The Ge_P (q = 0) defect in NaGeP in P3m1 (72-atom host supercell, chemical potentials taken from the elemental phases) was studied in DFT (PBEsol), where its formation enthalpy equals 1.2 eV.
TiCu2F6 in P-31m was studied in r2SCAN meta-GGA, where its heat of formation equals -2.6 eV/atom.
As measured, Nb2O5 (phase not stated) has an electron affinity of 4.25 eV (from conduction band minimum versus vacuum). The (010) surface of R-Nb2O5 in C2/m (3.8 Å film) was studied in HSE06 hybrid DFT, where its EA equals 3.5 eV.
Within TM, a neutral Ga-on-Zn antisite (site 3 of 3) in ScZn3GaO6 in R3m (33-atom cell, from the pure elements) (remark: doubtful: it includes the strain energy of another functional's geometry) is found to have a formation enthalpy of -0.1 eV.
Within r2SCAN meta-GGA, the Bi_Sn defect in stannite SnCdAg2S4 (1 out of 4) is found to have an a of 5.770 Å, a length of lattice vector c of 11.97 Å, an average of the 4 shortest interatomic distances from the doping site of 2.610 Å and a volume change per atom of 1.305 %.
Ti3Ru2Cu in P4/mmm was studied in PET-OMAD-S (machine-learned potential), where its isotropic shear modulus μ (Hill approximation) equals 76.04 GPa, its modulus of elasticity (Hill average) equals 198.8 GPa, its second-order elastic constant C11 equals 307.1 GPa, its second-order elastic constant C12 equals 108.4 GPa, its second-order elastic constant C13 equals 126.5 GPa and its second-order elastic constant C33 equals 223.1 GPa.
Within HSE06 hybrid DFT, Ga7P4Sb3 in Cm is found to have a computed energy of the lowest unoccupied state relative to the highest occupied state of 0.087 eV.
Within rVV10, a neutral Cr interstitial in W2CrS4Se2 in P3m1 (36-atom cell, from the pure elements) (remark: doubtful) is found to have a formation enthalpy of 2.0 eV.
Within SevenNet-0 (machine-learned potential), the Sn_Zn defect in B1 zinc monoxide (1 out of 27) is found to have a substitutional energy of 1.9 eV.
In3PdSc4 (110) in P4/mmm (thickness t = 11.6 Å) was studied in GAM, where its workfunction equals 3.6 eV.
Within DFT-LDA, SnSrBaO4 in Cmc21 (remark: doubtful: it includes the strain energy of another functional's geometry) is found to have a heat of formation of -2.9 eV/atom.
Within DFT-LDA, the (010) surface of InAl2NAs2 in Cm (7.5 Å film) is found to have an ionization potential (IP) of 5.2 eV.
Within r2SCAN meta-GGA, Ga5NiIr6 (001) in Immm (thickness t = 6.4 Å) is found to have a DOS within ~0.2 eV of EF of 0.590 states/eV per atom, a near-EF spin polarization of 0.06 % and a max. atomic spin moment ms of 0.607 Bohr magnetons.
Within r2SCAN meta-GGA, the (100) surface of YScAg4 in Cmmm (5.1 Å film) is found to have a workfunction of 3.5 eV.
Within HSE06 hybrid DFT, Fe2Sc3Mg (101) in P4/mmm (thickness t = 11.9 Å) (remark: doubtful) is found to have a workfunction of 3.3 eV.
Within AM05, a neutral Sb-on-Ga antisite in GaAl5As3Sb3 in Pm (48-atom cell, from the pure elements) (remark: doubtful: it includes the strain energy of another functional's geometry) is found to have a formation enthalpy of 1.8 eV.
Within HSE06 hybrid DFT, Ga3ZnCo4 (11-20) in R-3m (thickness t = 10.0 Å) (remark: doubtful: it includes the strain energy of another functional's geometry) is found to have a surface energy σ of 2.1 J m⁻².
Within r2SCAN meta-GGA, Pb3Mg2Se3Te2 in Imm2 is found to have a median ħω of optical transitions of 3.059 eV.
InPt2Ba2 (100) in C2/c (thickness t = 10.1 Å) was studied in r2SCAN meta-GGA, where its workfunction equals 2.3 eV.
Within HSE06 hybrid DFT, a neutral Au interstitial in Hf4AuS8 in I-4m2 (26-atom cell, from the pure elements) (remark: doubtful: it includes the strain energy of another functional's geometry) is found to have a formation enthalpy of 1.4 eV.
Within r2SCAN meta-GGA, PbBa2F6 (100) in Immm (thickness t = 6.4 Å) is found to have a surface energy σ of 0.5 J m⁻².
Within DFT (PBEsol), W11NbTa4Ge4Si28 in I4mm is found to have a DOS within ~0.4 eV of EF of 0.234 states/eV per atom.
Within DFT (PBEsol), strontium nitride hydride in R-3m is found to have an average volume per atom of 19 A^3/atom.
Pd3Ge4 (11-20) in R-3m (thickness t = 7.9 Å) was studied in r2SCAN meta-GGA, where its workfunction equals 4.7 eV.